Simulation summary

PBEsol run on Hf2Zr2CuZnGa2 (R-3m), superlattice with a 2 + 2 repeat finished: electronic DOS in a window of about ±0.4 eV centered on the Fermi energy = 0.662 states/eV per atom
HSE06 run on Ir2CoNi (I-4m2) finished: heat of formation = 0.28 eV per atom
HSE06 run on CaSn2S3 (P-3m1) finished: theoretical electronic band gap = 0.89 eV
PBEsol run on TaWRu4In2 (R-3m), superlattice with a 1 + 1 repeat finished: heat of formation = -0.08 eV per atom
rev-vdW-DF2 run on Fe2CuCo2NiGa2 (P-4m2) (remark: doubtful: it includes the strain energy of another functional's geometry) finished: heat of formation = -0.13 eV per atom
HSE06 run on TiVMo2Se4Te4 (P3m1), superlattice with a 1 + 1 repeat finished: theoretical electronic band gap = 0.00 eV
SOGGA run on AgIn3Sb2Se2 (P-4m2) finished: heat of formation = -0.14 eV per atom
PBEsol run on HfFeZn2Ag2 (Imm2), 1 + 1 superlattice finished: average distance between Ag and its 6 nearest neighbours = 2.572 Å
LDA run on Pd2AlGa (P4/mmm), superlattice with a 2 + 2 repeat finished: electronic DOS in a window of about ±0.4 eV centered on the Fermi energy = 0.330 states/eV per atom
HSE06 run on SrPbH2O2ClBr (P3m1), 2 + 2 superlattice finished: median photon energy hν for optical transitions = 8.742 eV
PET-MAD-S 1.6+D3(BJ) (machine-learned potential) run on KRbBr2F2 (Cmme), superlattice with a 2 + 2 repeat finished: B0 = 25 GPa
HSE06 run on YBiO4 (C2/c) finished: heat of formation = -2.02 eV per atom
HSE06 run on W2C3 (Cmcm) finished: theoretical electronic band gap = 0.00 eV
MACE-MPA-0 (machine-learned potential) run on Mn4FeCoGe2 (P-4m2), superlattice with a 1 + 1 repeat finished: volume per atom = 11.9 Å3/atom
LDA run on V4AlInC2 (P-6m2), superlattice with a 1 + 1 repeat finished: theoretical electronic band gap = 0.00 eV
r²SCAN+rVV10 run on MnSeTe, sheet finished: magnetic moment per atom = 1.03 Bohr magnetons per atom
vdW-DF2 run on MnCuCo4Sn2 (P4/mmm), superlattice with a 2 + 2 repeat finished: volume per atom = 14.5 Å3/atom
PBEsol run on Ta2Si3 (C2/m) finished: electronic DOS in a window of about ±0.4 eV centered on the Fermi energy = 0.314 states/eV per atom
BLYP run on MoWB (P4/mbm), 1 + 1 superlattice finished: electronic DOS in a window of about ±0.4 eV centered on the Fermi energy = 0.603 states/eV per atom
BEEF-vdW run on Zr3Cu2In (P4/mmm) finished: theoretical electronic band gap = 0.00 eV
r²SCAN+D3(BJ) run on HfZrI4Cl2 (Pm), superlattice with a 2 + 2 repeat finished: volume per atom = 35.6 Å3/atom
PBEsol run on Fe2GaGe (Fm-3m) finished: heat of formation = -0.13 eV per atom
r²SCAN run on CsBiS2 (R3m) finished: heat of formation = -0.91 eV per atom
r²SCAN run on Sr2AgPdAu8 (P-6m2), 1 + 1 superlattice finished: volume per atom = 21.0 Å3/atom
r²SCAN run on TaMo4 (I4/m) finished: heat of formation = -0.11 eV per atom
HSE06 run on IrRhGe2 (P2_1/c), superlattice with a 2 + 2 repeat finished: electronic DOS in a window of about ±0.4 eV centered on the Fermi energy = 0.374 states/eV per atom
HSE06 run on Sr2MgZnP2F2 (P-4m2), superlattice with a 1 + 1 repeat finished: heat of formation = -2.11 eV per atom
LDA run on MgCdCo2Ni2In2 (P-4m2), superlattice with a 1 + 1 repeat finished: magnetic moment per atom = 0.00 Bohr magnetons per atom
HSE06 run on Ti3Ge (Cmcm) finished: electronic DOS in a window of about ±0.4 eV centered on the Fermi energy = 0.563 states/eV per atom
PBEsol+DMFT run on HfPtNi4 (F-43m) finished: largest long-lived d-shell local moment in the paramagnetic state = 0.134 μ_B, largest unscreened (instantaneous) d-shell local moment = 1.024 μ_B, mass enhancement m*/m = 1.521
PBEsol run on V4C2SnGe (P-6m2), superlattice with a 1 + 1 repeat finished: heat of formation = -0.51 eV per atom
SCAN+rVV10 run on MoSe2F (R-3m) (remark: doubtful: it includes the strain energy of another functional's geometry) finished: heat of formation = -0.54 eV per atom